Computed values

PSF3 (R3m) was studied in r²SCAN+D4, where its lattice energy (E_latt) equals 23.0 kJ/mol.